{"formula": "Na0.5Ag0.5NbO3/NaTaO3 on Na0.5Ag0.5NbO3(001)", "xc": "a dielectric-dependent hybrid+SOC", "valence band step from NaTaO3 to Na0.5Ag0.5NbO3 [eV]": 1.062, "calculated E_g(Na0.5Ag0.5NbO3) [eV]": 2.486, "calculated E_g(NaTaO3) [eV]": 4.455}
{"formula": "GaSb0.875As0.125/cadmium selenide heterojunction (substrate: InAs(110))", "xc": "HSE06+SOC", "valence band step from CdSe to GaSb0.875As0.125 [eV]": 1.415, "calculated E_g(GaSb0.875As0.125) [eV]": 0.459, "calculated E_g(CdSe) [eV]": 1.382}
{"formula": "KNbO3/LaAl0.25Sc0.75O3 on SrHfO3(001)", "xc": "a dielectric-dependent hybrid+SOC", "valence band step from LaAl0.25Sc0.75O3 to KNbO3 [eV]": 0.296, "calculated E_g(KNbO3) [eV]": 2.716, "calculated E_g(LaAl0.25Sc0.75O3) [eV]": 6.186}
{"formula": "barium stannate/barium zirconate heterojunction (substrate: SrHfO3(001))", "xc": "a dielectric-dependent hybrid+SOC", "valence band step from BaZrO3 to BaSnO3 [eV]": -0.121, "calculated E_g(BaSnO3) [eV]": 3.259, "calculated E_g(BaZrO3) [eV]": 5.305}
{"formula": "lanthanum aluminate/strontium titanate heterojunction (substrate: LaAlO3(001))", "expt.": "the interface of SrTiO3 with LaAlO3: valence band offset = 0.35 eV (SrTiO3's edge is the higher, LaAlO3 film grown by molecular beam epitaxy on SrTiO3, core-level photoemission)", "xc": "a dielectric-dependent hybrid+SOC", "valence band step from SrTiO3 to LaAlO3 [eV]": -0.112, "calculated E_g(LaAlO3) [eV]": 5.680, "calculated E_g(SrTiO3) [eV]": 3.705}
{"formula": "Al0.5625In0.4375P/magnesium sulfide heterojunction (substrate: GaAs(110))", "xc": "HSE06+SOC", "valence band step from MgS to Al0.5625In0.4375P [eV]": 1.968, "calculated E_g(Al0.5625In0.4375P) [eV]": 2.196, "calculated E_g(MgS) [eV]": 4.532}
{"formula": "zinc telluride/AlSb0.8125As0.1875 heterojunction (substrate: GaSb(110))", "xc": "HSE06+SOC", "valence band step from AlSb0.8125As0.1875 to ZnTe [eV]": -0.334, "calculated E_g(ZnTe) [eV]": 1.953, "calculated E_g(AlSb0.8125As0.1875) [eV]": 1.489}
{"formula": "zinc selenide/Sn0.0625Ge0.9375 heterojunction (substrate: Ge(110))", "xc": "HSE06+SOC", "valence band step from Sn0.0625Ge0.9375 to ZnSe [eV]": -1.700, "calculated E_g(ZnSe) [eV]": 2.319, "calculated E_g(Sn0.0625Ge0.9375) [eV]": 0.482}
{"formula": "Ag0.5K0.5NbO3/barium titanate heterojunction (substrate: Ag0.5K0.5NbO3(001))", "xc": "a dielectric-dependent hybrid+SOC", "valence band step from BaTiO3 to Ag0.5K0.5NbO3 [eV]": 0.049, "calculated E_g(Ag0.5K0.5NbO3) [eV]": 2.731, "calculated E_g(BaTiO3) [eV]": 3.199}
{"formula": "sodium tantalate/potassium tantalate heterojunction (substrate: AgTa0.75Nb0.25O3(001))", "xc": "a dielectric-dependent hybrid+SOC", "valence band step from KTaO3 to NaTaO3 [eV]": -0.048, "calculated E_g(NaTaO3) [eV]": 4.349, "calculated E_g(KTaO3) [eV]": 3.831}
{"formula": "In0.25Ga0.75N/GaN on GaN(0001)", "xc": "HSE06+SOC", "remark": "this method failed a lab check: barrier for holes", "valence band step from GaN to In0.25Ga0.75N [eV]": 0.271}
{"formula": "AgSb0.25Ta0.75O3/KSb0.75Nb0.25O3 heterojunction (substrate: KSb0.75Nb0.25O3(001))", "xc": "a dielectric-dependent hybrid+SOC", "valence band step from KSb0.75Nb0.25O3 to AgSb0.25Ta0.75O3 [eV]": 0.799, "calculated E_g(AgSb0.25Ta0.75O3) [eV]": 3.348, "calculated E_g(KSb0.75Nb0.25O3) [eV]": 3.201}